DFT results

| crystal | system | method | remark | change in E_vac(positive polar face) − E_vac(negative polar face) due to doping [eV] |
|---|---|---|---|---|
| substrate-free film of 7 cation layers cut parallel to (0001) from a wurtzite-type ZnO crystal (P63mc) | 2×2 cell, with 2 × (OH⁻ added on the positive face and H⁺ added on the negative face), doped with 2 N for O and 1 O vacancy per 36 Å² cell, dopants in the outermost cation layer at the polarization's positive face | LDA on r2SCAN+rVV10 geometries | not checked against measurements; sensitive to the arrangement of H | 0.50 |
| a free-standing (111) film of 6 cation layers cut from polar orthorhombic (Pca21) HfO2 | polar axis c, with 1 × (OH⁻ added on the positive face and H⁺ added on the negative face), doped with 2 N for O and 1 O vacancy per 45 Å² cell, dopants in the outermost cation layer at the polarization's negative face | PBEsol on r2SCAN+rVV10 geometries | not checked against measurements; includes a lasting rearrangement of the host; sensitive to the arrangement of H | -0.31 |